1. (010) thortveitite-type In2Ge2O7 surface, outermost layer In, subsurface 2 O: r2SCAN outward relaxation of surface In atoms relative to the slab center -0.28 Å
2. AlTi3N2 (space group P63/mmc), (10-10) surface, ending in 0.5 Al (out of AlTi) over Ti (out of TiN), N (out of TiN), Al0.5Ti (out of AlTi) and TiN: r2SCAN outward relaxation of surface Al atoms relative to the slab center -0.25 Å
3. Y4Se2S (space group R-3m), (10-17) surface, ending in Y2Se over S: r2SCAN+rVV10 outward relaxation of surface Y atoms relative to the slab center -0.19 Å, outward relaxation of surface Se atoms relative to the slab center 0.23 Å
4. (100) Cr5 Ge3 surface (space group I4/mcm, no. 140), outermost layer Cr, subsurface Ge: r2SCAN outward relaxation of surface Cr atoms relative to the slab center -0.32 Å
5. (010) Mg11 Pd1 Y1 surface (space group C2/m, no. 12), outermost layer a half-occupied layer of Mg, subsurface 2 Mg and 2 Mg: r2SCAN outward relaxation of surface Mg atoms relative to the slab center -0.52 Å
6. (11-2) Hf1 O8 Sr1 V2 surface (space group C2/m, no. 12), outermost layer O, subsurface O: r2SCAN outward relaxation of surface O atoms relative to the slab center -0.12 Å
7. (111) L21 Ni2TiIn surface, outermost layer a half-occupied layer of In, subsurface Ni: r2SCAN outward relaxation of surface In atoms relative to the slab center -0.03 Å
8. MgPd4Cu3 (space group P4/mmm), (101) surface, ending in half a plane of MgCu over 2 Pd: r2SCAN outward relaxation of surface Cu atoms relative to the slab center -0.36 Å, outward relaxation of surface Mg atoms relative to the slab center -0.14 Å